DFT results

We ran HISS on the (100) surface plane of Pb3Sn2SeTe4 (No. 139) (8.9 Å thick) (remark: doubtful: it includes the strain energy of another functional's geometry) and found that its E_surf is 0.2 J/m2.
When N substituting for O (site 3 of 3) in Y2ZrO5 (C2/c) (1 in 20) is calculated with DFT-LDA, the total spin moment per cell is 1 μ_B and the largest single-site spin moment (m_max) is 0.491 μ_B.
We ran DFT (PBEsol) on ZrCoSi (P21/m) and found that its minimum optical phonon frequency ω_min at the Γ point (imaginary modes negative) is 101.5 cm-1.
When the (110) surface plane of TaNbWMo (No. 99) (11.3 Å thick) is calculated with DFT-LDA, the E_vac − E_F is 4.8 eV.
We ran MGGAC on the (11-20) surface plane of LaPdGaAl (No. 160) (4.2 Å thick) and found that its E_vac − E_F is 3.8 eV.
We ran HSE06 hybrid DFT on In3CuAl3Ge2 (P-62m) and found that its E_form is 0.1 eV per atom.
We ran DFT (PBEsol) on Ce2AuP2O (No. 12) and found that its minimum distance between any two atoms is 2.204 Å.
We ran HSE06 hybrid DFT on the (110) surface of LaCN2F (P21/m) (6.3 Å film) (remark: doubtful: the cells may differ in a second way, such as a distortion that only some of them made, so their differences needn't come from the stated change) and found that its calculated direct gap E_g,dir is 4.931 eV.
When the (100) surface plane of LaRhGa (No. 129) (6.4 Å thick) is calculated with HSE12s (remark: doubtful: it includes the strain energy of another functional's geometry), the E_surf is 1.1 J/m2.
When a neutral interstitial B atom (B_i) in Ta5NbC6 (No. 164) (48-site supercell) is calculated with r²SCAN-L, the density of states within about 0.4 eV of the Fermi energy is 0.309 states/eV per atom.
We ran DFT (PBEsol) on Zn5S3Se2 (No. 71) and found that its E_form is -0.5 eV per atom.
When a neutral La-on-Zn antisite (site 3 of 3) in La2CuZn4Al3 (P-4m2) (30-atom cell) is calculated with vdW-DF2, the density of states within about 0.4 eV of the Fermi energy is 0.484 states/eV per atom.